NaBiSSe in R3m, (11-20) surface, 4.1 Å film
functional: HSE06@PBE
ionization energy: 5.48 eV